When Ca₃Al₃Sn₂SbO₁₄ (P321, trigonal) is calculated with mTASK, the calculated band gap is 4.82 eV. When AgCu₂I₄ (P4̄2m, tetragonal) (pressurized to 1 GPa) is calculated with r2SCAN, the calculated band gap is 0.00 eV.